Simulation summary

- 4H-silicon carbide, Cl_C defect, 4H polytype, charge +2, spin 1/2, on the hexagonal site of C, about Cs symmetry, nucleus: C with 4 Si at 1.83 to 1.91 Å, 1.83 Å from the atom with the most spin: HSE06 A(¹³C) principal value (smallest in magnitude) 24.9 MHz, A(¹³C) principal value (second largest in magnitude) 25.1 MHz, largest-magnitude principal value of the ¹³C hyperfine tensor 30.0 MHz, core-polarization contribution to the ¹³C isotropic hyperfine coupling constant 0.20 MHz
- cubic diamond (carbon), H_i-V_C, charge 0, spin 3/2, about C3v symmetry, nucleus: C with 4 C at 1.54 Å, 2.52 Å from the atom with the most spin, mean of 3 alike, the higher in isotropic coupling's size of 2 such: HSE06 (remark: a state with opposed spins is lower; not HSE06's ground state) A(¹³C) principal value (smallest in magnitude) 3.26 MHz, A(¹³C) principal value (second largest in magnitude) 4.28 MHz, largest-magnitude principal value of the ¹³C hyperfine tensor 4.85 MHz, core-polarization contribution to the ¹³C isotropic hyperfine coupling constant -0.59 MHz